First-principles data

According to r2SCAN+rVV10, a single neon atom on a suspended graphene membrane with one carbon atom missing (transition-state structure for through-plane transport) (remark: a lower path may be missing) has a distance from the sheet's mid-plane of 0.29 Å, a lateral distance from the defect's centre of 0.24 Å, a Bader charge of Ne of -0.01 e, a shortest distance from the guest Ne to the sheet's C of 1.79 Å, a widening of the opening (mean in-plane move of the nearest atoms away from the guest) of 0.49 Å and a largest displacement of an atom of the sheet of 1.22 Å.

According to DD-r2SCAN, an interstitial Fe atom (Fe$_{i}$) in α-Al$_2$O$_3$ (spin magnetic moments of 3 and 2 μB in charge states +1 and 0, respectively) (remark: such barriers missed their lab check, and real ones can be far lower) has a classical capture barrier from the configuration-coordinate curves (electron capture at charge +1) of 0.07 eV and a Marcus capture barrier (electron capture at charge +1) of 0.06 eV.

According to ωB97X-D3(BJ), the reactant complex of the gas-phase reaction Hf(MeCp)2(CH3)2 + SiF(OH)(OSiH3)2 → Hf(OSiF(OSiH3)2)(MeCp)2(CH3) + CH4 (singlet; second reactant: a molecular model of a silanol beside a fluoride; surface modeled: silica) has an entropy at 298 K and 1 bar relative to the separated reactants of -206.0 J/(mol K) and a total Hirshfeld charge on the first reactant's atoms of 0.07 e.

At the r2SCAN level, an O atom (bonded to 2 In and 1 Zn; 3.08 Å from the defect) at an O vacancy holding two H (charge 0; as two H on metals; the missing O was bonded to 2 In and 1 Ga; nearest metals In at 1.8 Å, In at 2.1 Å, Ga at 2.9 Å, In at 3.2 Å and In at 3.5 Å) in amorphous In-Ga-Zn-O (In:Ga:Zn = 10:1:1) (remark: not checked against measurements; a learned potential made the glass; with the core hole its sign may differ) shows an initial-state O 1s binding-energy shift (relative to its element's mean in the defect-free film) of -0.25 eV and an initial-state O 1s binding-energy shift (relative to the same atom without the defect) of 0.00 eV.

At the HISS level, interstitial O near the interface of amorphous SiO$_2$ on amorphous InGaZnO$_4$ (model 2) (inside the amorphous SiO$_2$ film, 1.1 Å off interface 2, +1 state bonded to 1 indium and 1 oxygen, -2 state bonded to 3 indium) (remark: one site in one model; shallow levels aren't counted; includes a wider rearrangement of the stack; the defect moves or rebonds away from this site; its depth differs with its charge) shows a stable charge with the Fermi level at the VBM of amorphous InGaZnO4 of 1 e and a stable charge with the Fermi level at the CBM of amorphous InGaZnO4 of -2 e.

According to r2SCAN, interstitial Rh in a bond-switching model of normal-density amorphous SiO$_2$ (in the 0 charge state, mean over the most stable site of each cell) (remark: the glass is a bond-switching model) has a Bader charge of Rh of 0.02 e and a net spin moment of 1 μB.

According to PBEsol ΔSCF on r2SCAN+rVV10 geometries, a C atom (in C2H6Al; bonded to 3 H and Al) of reacted AlHMe2 (split into C2H6Al (on Si and Ti) and H (on Si and Ti)) on clean C54-TiSi$_2$(001) (0.64 nm⁻² coverage) (remark: not checked against measurements; the thin slab distorts; the surface is metastable, as it has a lower form; other products may be lower) has a core-level C 1s binding-energy shift (relative to C bonded to 3 H and Al in gaseous AlHMe2, after adding the adsorbate-free surface's work function) of -1.74 eV.

According to RPBE, a single Zn atom adsorbed at the B step edge (triangular microfacet) of Cu(111) has an energy at the step's foot relative to the terrace of -0.419 eV.

According to r2SCAN, defect complex of an oxygen vacancy and an added fluorine atom near the a-HfO$_2$/a-Al$_2$O$_3$ heterointerface (distance from interface 1 into the amorphous HfO$_2$: 0.9 Å) (remark: one site in one model; the defect moves or rebonds away from this site; a lower structure may be missing; not checked against measurements) has a binding energy (positive if bound) relative to interstitial F 5.2 Å into the amorphous HfO2 (Fermi level at the VBM of amorphous HfO2) of 0.83 eV and a binding energy (positive if bound) relative to interstitial F 5.2 Å into the amorphous HfO2 (Fermi level at mid-gap of amorphous HfO2) of 0.83 eV.

According to r2SCAN, an In atom (bonded to 5 O at 2.05 to 2.42 Å) in amorphous In-Ga-Zn-O (In:Ga:Zn = 2:3:1) (quenched sample no. 4, free of defects) (remark: such values missed their lab check, which had only other elements; a learned potential made the glass) has a quadrupole coupling C_Q of ¹¹⁵In of 318 MHz and a field-gradient asymmetry η of 0.72.

At the HSE06 level, the Ti-Y pair (Ti$_{Hf}$–Y$_{Hf}$) in orthorhombic HfO$_2$ (space group #29) (charge 0, spin 1/2, about C1 symmetry, nucleus: Y with 7 O at 2.14 to 2.55 Å, part of the defect, 4.67 Å from the atom with the most spin) (remark: hardly checked against measurements for such a metal; a lower, rearranged state exists; the electron may be partly the host's own; the isotropic part lacks core polarization) shows an isotropic ⁸⁹Y hyperfine coupling a of -1.55 MHz and an axial ⁸⁹Y hyperfine coupling b (A∥ = a + 2b) of -1.05 MHz.

At the G0W0@ωB97X-D3(BJ)//ωB97X-D3(BJ) level, gaseous GeHMe2Cl (name: chlorodimethylgermane) shows a binding energy of occupied level 1 (counted from the highest, with levels of like energy grouped) of 10.8 eV, a binding energy of occupied level 2 (counted from the highest, with levels of like energy grouped) of 11.0 eV, a binding energy of occupied level 3 (counted from the highest, with levels of like energy grouped) of 12.2 eV, a binding energy of occupied level 4 (counted from the highest, with levels of like energy grouped) of 12.6 eV, a binding energy of occupied level 5 (counted from the highest, with levels of like energy grouped) of 14.5 eV and a binding energy of occupied level 6 (counted from the highest, with levels of like energy grouped) of 15.0 eV.

At the r2SCAN+rVV10//rev-vdW-DF2 level, the reaction Ru(dmpd)2* → Ru(CH3C(CH)CHC(CH2)CH3)(dmpd)* + H* on Ru(0001) precovered with 5.0 O per nm² (1.59 nm² cell, dmpd: 2,4-dimethylpentadienyl) (remark: the same calculation in rev-vdW-DF2 missed its lab check on clean surfaces' barriers) shows an activation barrier from the adsorbed reactant of 0.32 eV and an energy of the transition state less that on the clean surface, both relative to the gas of 0.29 eV.

According to HSE06 ΔSCF on r2SCAN geometries, the N-vacancy pair (N$_{P}$–V$_{P}$) in zinc-blende GaP (space group #216) (charge -1, atom: Ga with 1 N at 2.08 Å, 2 P at 2.44 to 2.60 Å and 1 Ga at 2.84 Å, 2.1 Å from the defect) (remark: such values missed their lab check, which had only other elements; one k-point can split like atoms by about 0.3 eV) has a core-level Ga 2p binding-energy shift (relative to the perfect crystal) of -0.42 eV.

At the TASK on r2SCAN geometries level, heavily thallium-doped 3C-SiC (F-43m, doping concentration 1.5×10²¹ cm⁻³, 3.12% Si-site substitution) (periodic charge-neutral doping, pristine r2SCAN lattice constants, SOC not included) (remark: not checked against measurements; its carriers are neither clearly free nor bound; the valence band edge is ill-defined) shows a calculated mean energy of the majority-spin impurity band in the gap (above the valence band edge) of 0.09 eV, a calculated bottom of the majority-spin impurity band in the gap (above the valence band edge) of -0.04 eV, a calculated top of the majority-spin impurity band in the gap (above the valence band edge) of 0.21 eV, a filling of the majority-spin impurity band in the gap of 98 %, a share on Tl of the majority-spin impurity band in the gap of 12 % and a share on Tl's neighbors of the majority-spin impurity band in the gap of 29 %.

At the DD-PBE0 on HSE06 geometries level, an interstitial Ru atom (Ru$_{i}$) in 4H-CSi (4H polytype, charge -1, spin 1/2, about C1 symmetry, nucleus: Ru with 4 C at 2.00 to 2.17 Å and 6 Si at 2.16 to 2.48 Å, part of the defect and with the most spin) shows a net spin on the atom (in its Voronoi cell) of 0.325 electrons.